Simulation summary

compound	symmetry	case	theory	average nearest-neighbour interatomic distance [Å]	slab thickness between the outermost nuclei [Å]	shortest nearest-neighbor distance [Å]
Ra2AuO3	Immm	(010) surface, 8.9 Å film	r2SCAN	2.248	7.264	1.978